Simulation summary

Ir (space group Fm-3m, #225), (111) cleavage through a layer of substitutional Be on Ir sites, 3.91 Be per nm² or 1 per 4 primitive cells of the plane, neutral cell, cut between atomic planes 2.22 Å apart / r²SCAN (remark: this method missed its lab check) / change in relaxed work of separation per Be atom (bulk-to-surface segregation energy, negative if embrittling): 0.19 eV / relative shift of the relaxed separation work from the pure-crystal value: 2.3 %